Calculated properties

PET-OMat-S (machine-learned potential) run on BaAg2GeSSe3 (P1) finished: bulk modulus = 31 GPa
PBEsol run on Ag2 Ba1 Te2 (I4/mmm) finished: bulk modulus = 47 GPa
LDA run on Ag1 Na1 S1 (Cmme) finished: bulk modulus = 35 GPa
PBEsol run on Be1 Cd1 S4 Zn2 (Cm) finished: bulk modulus = 76 GPa
PBEsol run on Tl2MgGeS4 (I-42m) finished: bulk modulus = 34 GPa
PET-OMAD-S (machine-learned potential) run on Ca1 Mo1 O4 (I41/amd) finished: bulk modulus = 75 GPa; vs experiment: Ca1 Mo1 O4 (scheelite, I41/a): bulk modulus 81.5 GPa (298 K, isothermal, K' fixed at 4, high-pressure X-ray diffraction)
PET-MAD-S 1.6 (machine-learned potential) run on Zn2GaAl2 (I4/mmm) finished: bulk modulus = 66 GPa
SevenNet-0 (machine-learned potential) run on Ba2 Mg3 Si1 (R-3m) finished: bulk modulus = 30 GPa